Calculated properties

formula & case & method & remark & gain of s electrons in the atom's sphere (relative to the same atom without the defect) \\
\hline
amorphous Ga-Zn oxide (Ga:Zn = 5:1) & Ga atom (with a share of the trapped electrons; neighbours O at 1.87, 1.88 and 1.90 Å; nearest metal Ga at 2.46 Å; 1.63 Å from the defect) at an O vacancy (charge 0; the missing O was bonded to 3 Ga; nearest metals Ga at 1.5 Å, Ga at 1.6 Å, Ga at 2.1 Å, Ga at 3.6 Å and Ga at 3.7 Å) & DFT-r2SCAN & a learned potential made the glass & 0.07 \\
amorphous In-Ga-Zn-O (In:Ga:Zn = 3:2:1) & In atom (with a share of the trapped electrons; neighbours O at 2.11, 2.12, 2.21, 2.48 and 2.48 Å; nearest metal In at 3.02 Å; 4.49 Å from the defect) at an O vacancy holding one H (charge -1; as H on metal; the missing O was bonded to 2 In, 1 Ga and 1 Zn; nearest metals Zn at 1.8 Å, Ga at 2.0 Å, In at 2.2 Å, In at 2.6 Å and In at 3.3 Å) & DFT-r2SCAN & a learned potential made the glass; it may ionize in a larger cell; metals trap two of the electrons, and in HSE06 such forms are almost never as stable as charge +1; includes a lasting rearrangement of the glass & 0.09 \\
amorphous InGaZnO4 generated with a cooling rate of 270 K/ps & Ga atom (with a share of the trapped electrons; neighbours O at 1.84, 1.93 and 1.98 Å; nearest metal Zn at 2.71 Å; 1.69 Å from the defect) at an O vacancy holding one H (charge -1; as H on metal; the missing O was bonded to 1 In, 1 Ga and 2 Zn; nearest metals Ga at 1.7 Å, Zn at 1.9 Å, In at 2.1 Å, Zn at 2.2 Å and Zn at 3.4 Å) & DFT-r2SCAN & a learned potential made the glass; metals trap two of the electrons, and in HSE06 such forms are almost never as stable as charge +1 & 0.09 \\
amorphous In-Ga-Zn-O (In:Ga:Zn = 1:4:1) & Ga atom (with a share of the trapped electrons; neighbours O at 1.88, 1.94 and 1.96 Å; nearest metal Ga at 2.59 Å; 1.41 Å from the defect) at an O vacancy (charge 0; the missing O was bonded to 3 Ga and 1 Zn; nearest metals Ga at 1.4 Å, Ga at 1.8 Å, Ga at 2.4 Å, Zn at 2.5 Å and Ga at 3.7 Å) & DFT-r2SCAN & a learned potential made the glass & 0.10 \\
glassy Ga2O3 & Ga atom (with a share of the trapped electrons; neighbours O at 1.81, 1.92 and 1.95 Å; nearest metal Ga at 2.45 Å; 4.79 Å from the defect) at interstitial H (charge -1; as a hydroxyl; nearest metals Ga at 2.4 Å, Ga at 2.5 Å, Ga at 2.7 Å, Ga at 2.9 Å and Ga at 3.2 Å) & DFT-r2SCAN & a learned potential made the glass; metals trap two of the electrons; includes a lasting rearrangement of the glass & 0.07 \\
amorphous In-Ga-Zn-O (In:Ga:Zn = 1:3:6) & Zn atom (with a share of the trapped electrons; neighbours O at 1.99, 2.03 and 2.15 Å; nearest metal Zn at 2.41 Å; 2.61 Å from the defect) at interstitial H (charge -1; as a hydroxyl; nearest metals Zn at 2.6 Å, Zn at 2.6 Å, Zn at 2.6 Å, Ga at 2.6 Å and Zn at 2.8 Å) & DFT-r2SCAN & a learned potential made the glass; it may ionize in a larger cell; metals trap two of the electrons, and in HSE06 such forms are almost never as stable as charge +1; includes a lasting rearrangement of the glass & 0.12 \\
a-InGaO (In:Ga = 1:5) & In atom (with a share of the trapped electrons; neighbours O at 2.14, 2.16, 2.29 and 2.41 Å; nearest metal Ga at 2.66 Å; 1.81 Å from the defect) at an O vacancy (charge 0; the missing O was bonded to 1 In and 2 Ga; nearest metals In at 1.8 Å, Ga at 1.8 Å, Ga at 3.0 Å, Ga at 3.1 Å and Ga at 3.5 Å) & DFT-r2SCAN & a learned potential made the glass & 0.12 \\
a-InGaO (In:Ga = 1:2) & Ga atom (with a share of the trapped electrons; neighbours O at 1.82, 1.98 and 1.99 Å; nearest metal Ga at 2.42 Å; 1.44 Å from the defect) at an O vacancy (charge 0; the missing O was bonded to 3 Ga; nearest metals Ga at 1.4 Å, Ga at 1.6 Å, Ga at 2.3 Å, In at 3.2 Å and In at 3.7 Å) & DFT-r2SCAN & a learned potential made the glass; includes a lasting rearrangement of the glass & 0.10 \\
a-InGaO (In:Ga = 1:1) & In atom (with a share of the trapped electrons; neighbours O at 2.24, 2.25, 2.29, 2.31 and 2.61 Å; nearest metal Ga at 3.15 Å; 1.74 Å from the defect) at an O vacancy (charge 0; the missing O was bonded to 3 In and 1 Ga; nearest metals In at 1.7 Å, In at 2.0 Å, In at 2.4 Å, Ga at 2.4 Å and Ga at 3.4 Å) & DFT-r2SCAN & a learned potential made the glass & 0.14 \\
amorphous In-Ga oxide (In:Ga = 2:1) & In atom (with a share of the trapped electrons; neighbours O at 2.15, 2.28, 2.38 and 2.41 Å; nearest metal In at 3.02 Å; 3.02 Å from the defect) at interstitial H (charge -1; as a hydroxyl; nearest metals In at 2.8 Å, In at 2.8 Å, In at 3.0 Å, In at 3.0 Å and In at 3.2 Å) & DFT-r2SCAN & a learned potential made the glass; metals trap two of the electrons, and in HSE06 such forms are almost never as stable as charge +1; includes a lasting rearrangement of the glass & 0.23 \\
a-InZnO (In:Zn = 1:2) & Zn atom (with a share of the trapped electrons; neighbours O at 1.94, 1.97 and 2.07 Å; nearest metal Zn at 2.51 Å; 1.54 Å from the defect) at an O vacancy (charge 0; the missing O was bonded to 2 In and 2 Zn; nearest metals Zn at 1.5 Å, Zn at 1.6 Å, In at 2.3 Å, In at 2.6 Å and Zn at 2.9 Å) & DFT-r2SCAN & a learned potential made the glass & 0.06 \\
a-InZnO (In:Zn = 5:1) & In atom (with a share of the trapped electrons; neighbours O at 2.13, 2.25, 2.26 and 2.40 Å; nearest metal In at 2.89 Å; 1.94 Å from the defect) at an O vacancy with one H 3.7 Å away (charge -1; as H on metal; the missing O was bonded to 3 In; the metals nearest to the vacant site are In at 1.9 Å, In at 2.0 Å, In at 2.4 Å, In at 2.7 Å and Zn at 4.0 Å) & DFT-r2SCAN & a learned potential made the glass; the structure isn't a minimum in HSE06; it may ionize in a larger cell; metals trap two of the electrons, and in HSE06 such forms are almost never as stable as charge +1 & 0.17 \\
a-GaZnO (Ga:Zn = 1:2) & Ga atom (with a share of the trapped electrons; neighbours O at 1.89, 1.90 and 1.95 Å; nearest metal Zn at 2.34 Å; 1.94 Å from the defect) at an O vacancy (charge 0; the missing O was bonded to 2 Ga and 1 Zn; nearest metals Zn at 1.5 Å, Ga at 1.9 Å, Ga at 2.4 Å, Ga at 2.9 Å and Zn at 3.2 Å) & DFT-r2SCAN & a learned potential made the glass; includes a lasting rearrangement of the glass & 0.12 \\
amorphous In-Ga-Zn oxide (In:Ga:Zn = 4:1:1) & In atom (with a share of the trapped electrons; neighbours O at 2.09, 2.11 and 2.15 Å; nearest metal In at 2.85 Å; 3.78 Å from the defect) at interstitial H (charge -1; as a hydroxyl; nearest metals Ga at 2.4 Å, In at 2.7 Å, In at 2.7 Å, In at 2.9 Å and In at 3.1 Å) & DFT-r2SCAN & a learned potential made the glass; metals trap two of the electrons, and in HSE06 such forms are almost never as stable as charge +1; includes a lasting rearrangement of the glass & 0.07 \\
a-InZnO (In:Zn = 1:5) & In atom (with a share of the trapped electrons; neighbours O at 2.17, 2.17, 2.22 and 2.32 Å; nearest metal Zn at 2.74 Å; 2.77 Å from the defect) at interstitial H (charge -1; as a hydroxyl; nearest metals Zn at 2.4 Å, Zn at 2.5 Å, Zn at 2.7 Å, Zn at 2.8 Å and In at 2.8 Å) & DFT-r2SCAN & a learned potential made the glass; it may ionize in a larger cell; metals trap two of the electrons, and in HSE06 such forms are almost never as stable as charge +1; includes a lasting rearrangement of the glass & 0.13 \\
amorphous Ga-Zn oxide (Ga:Zn = 2:1) & Ga atom (with a share of the trapped electrons; neighbours O at 1.89, 1.89 and 1.94 Å; nearest metal Ga at 2.43 Å; 1.22 Å from the defect) at an O vacancy holding one H (charge -1; as H on metal; the missing O was bonded to 3 Ga; nearest metals Ga at 1.2 Å, Ga at 1.8 Å, Ga at 2.8 Å, Ga at 2.9 Å and Zn at 3.5 Å) & DFT-r2SCAN & a learned potential made the glass; metals trap two of the electrons & 0.06 \\